First-principles data

Task: estimate the r2SCAN result for LaCN2F (Cmcm, orthorhombic).
Answer: B0 106 GPa

Task: estimate the HSE06 result for Sc4BiSe3 (I4/mmm).
Answer: B0 81 GPa

Q: What does SevenNet-l3i5 (machine-learned potential) give for HfCrIr6 (P4/mmm, tetragonal)?
A: The B0 is 296 GPa.

Task: estimate the PET-OMAD-S (machine-learned potential) result for Cs2PtTeO6 (P-3m1).
Answer: B0 33 GPa

Task: estimate the PET-OMAD-S (machine-learned potential) result for In4SiS3 (P2/c, monoclinic).
Answer: B0 62 GPa

Q: What does MACE-MPA-0 (machine-learned potential) give for Ba2CaUO6 (Fm-3m, cubic)?
A: The B0 is 97 GPa.

Task: estimate the PET-MAD-S 1.6 (machine-learned potential) result for YPd6Sb (P4/mmm).
Answer: B0 126 GPa

Task: estimate the PBEsol result for Ti6RhPd (Pm-3, cubic) (using the V6RhPd cell parameters).
Answer: B0 274 GPa

Q: What does LDA give for NbCoNiAl (F-43m, cubic) (remark: doubtful)?
A: The B0 is 222 GPa.

Q: What does r2SCAN give for Y2Ni3 (Cmce, orthorhombic) (using the Sc2Ni3 cell parameters)?
A: The B0 is 184 GPa.

Task: estimate the MACE-MPA-0 (machine-learned potential) result for Cr2Rh3 (I4/mmm, tetragonal).
Answer: B0 198 GPa

Task: estimate the r2SCAN result for Mg4La2PtLi (Amm2, orthorhombic).
Answer: B0 45 GPa

Task: estimate the rigid-ion Morse (force field) result for Al2ZrO5 (Cmcm).
Answer: B0 200 GPa

Q: What does PET-MAD-S 1.6+D3(BJ) (machine-learned potential) give for C3H5I5NNb (Pna21)?
A: The B0 is 9 GPa.

Q: What does PBEsol give for Sn7S5Se2 (C2/m)?
A: The B0 is 59 GPa.

Q: What does PET-OMAD-S (machine-learned potential) give for ordered In0.5Al0.5Te (R3m, rhombohedral)?
A: The B0 is 40 GPa.